DFT results

InGaZnO4 (R3m) with Zr on 11.1% of the Zn sites (1.4×10²¹ cm⁻³), crystal with Ga and Zn in separate layers, periodic array of neutral dopants, at the undoped r2SCAN lattice, no spin-orbit coupling
functional: LAK on r2SCAN geometries
remark: the same calculation in HSE06 missed its lab check
optical effective mass along c (undoped host with as many electrons in rigid bands): 0.957 m_e
optical effective mass perpendicular to c (undoped host with as many electrons in rigid bands): 0.535 m_e

single oxygen vacancy near the interface between (100)-oriented orthorhombic Hf0.5Zr0.5O2 and the amorphous SiO2 beneath it, interface 1 + 1.8 Å into o-Hf0.5Zr0.5O2, 2 hafnium + 1 zirconium neighbours
functional: HSE06
remark: one site in one model
net spin moment (charge state -1): 1 μB
shortest distance across the vacancy, Zr-Hf (charge state -1): 3.33 Å
largest Hirshfeld spin of one atom, on Zr (charge state -1): 0.50 μB

first intermediate in the aqueous cleavage of the Zn-O bond of Zn(OH)(H2O)2-OZn(OH)(H2O)2 (a cluster model of an oxide of In, Ga, Zn or Sn, such as IGZO or ITO) by H2PO4⁻, 3 further explicit waters, etchant at 1 mol/L, a path on which the metal first binds the new group; at this point: with the bond whole and a new group other than water on the metal
functional: ωB97M-V/SMD//B3LYP-D4
Zn-O Wiberg bond order (bond to the leaving group): 0.16
intrinsic atomic orbital charge on the central Zn: 1.56 e
intrinsic atomic orbital charge on the leaving O: -1.08 e

polar orthorhombic (Pca21) Hf0.5Zr0.5O2 with Ca on 3.12% of the cation sites and compensating vacancies on 1.56% of the O sites, (001) film at -1% biaxial strain, one quasi-random Zr16Hf15CaO63 cell, lowest unconstrained path found for polarization reversal in 32 formula units
functional: r2SCAN+rVV10
volume per cation site (at the transition state): 33.36 Å³
calculated band gap (at the transition state): 4.09 eV

free pair of neutral carbon and chromium atoms, head-on approach along the lowest potential curve found, at the stated c.m. energy
functional: scalar-relativistic PBE0
remark: not checked against measurements
distance of closest approach (at 1000 eV): 0.3305 Å
distance of closest approach (at 3000 eV): 0.2032 Å

one Cs atom on free-standing monolayer h-BN with a single N vacancy
functional: r2SCAN+rVV10
remark: this method missed its lab check
binding energy (at its deepest site, against the free atom, positive if bound): 1.42 eV
energy relative to the free atom (at the transition state for passing through): 8.61 eV
energy relative to bulk Cs (at its deepest site): -0.64 eV
energy relative to bulk Cs (at the transition state for passing through): 9.39 eV
energy relative to an adatom on the pristine sheet (at its deepest site): -1.14 eV
energy relative to an adatom on the pristine sheet (at the transition state for passing through): 8.89 eV

gas-phase ion-pair formation e⁻ + HfH(NMe2)2 → Hf(NMe2)2⁺ + H⁻ + e⁻
functional: PBE0-D3(BJ)//ωB97X-D3(BJ)
remark: not checked against measurements
thermochemical threshold energy at 0 K: 8.07 eV

a-InGaZnO4 at a low density of 5.24 g/cm³, O atom (bonded to 1 In and 2 Ga; 3.42 Å from the defect) at interstitial H (charge -1; as a hydroxyl; nearest metals Zn at 2.6 Å, In at 2.7 Å, In at 2.7 Å, Ga at 3.0 Å and Ga at 3.3 Å)
functional: HSE06 on r2SCAN geometries
remark: such values missed their lab check; a learned potential made the glass; metals trap two of the electrons, and in HSE06 such forms are almost never as stable as charge +1; includes a lasting rearrangement of the glass
quadrupole coupling C_Q of ¹⁷O: 5.16 MHz

amorphous In2O3, In atom (bonded to 5 O at 2.08 to 2.22 Å), defect-free, quenched sample 4
functional: r2SCAN
remark: such values missed their lab check, which had only other elements; a learned potential made the glass
quadrupole coupling C_Q of ¹¹⁵In: 186 MHz
field-gradient asymmetry η: 0.62

amorphous InGaZnO_x (In/Ga/Zn molar ratio 1/2/1), O atom (bonded to 3 In; 3.46 Å from the defect) at an O vacancy (charge 0; the missing O was bonded to 1 In, 2 Ga and 1 Zn; nearest metals Ga at 1.6 Å, In at 1.7 Å, Ga at 2.1 Å, Zn at 2.5 Å and Zn at 3.6 Å)
functional: HSE06 on r2SCAN geometries
remark: such values missed their lab check; a learned potential made the glass
quadrupole coupling C_Q of ¹⁷O: 6.16 MHz

amorphous In-Ga-Zn oxide (In:Ga:Zn = 2:3:1), O atom (bonded to 1 In and 2 Ga; 3.67 Å from the defect) at interstitial H (charge -1; as a hydroxyl; nearest metals Ga at 2.3 Å, Ga at 2.4 Å, Ga at 2.5 Å, In at 2.5 Å and In at 2.8 Å)
functional: LAK on r2SCAN geometries
remark: such values missed their lab check; a learned potential made the glass; it may ionize in a larger cell; metals trap two of the electrons, and in HSE06 such forms are almost never as stable as charge +1
quadrupole coupling C_Q of ¹⁷O: 5.08 MHz

cubic rocksalt (B1) AlN with 50% indium substitution on the cation sublattice, zero external stress, random alloy modelled by one Al24In24N48 SQS
functional: r2SCAN+rVV10
volume per cation site: 21.26 Å³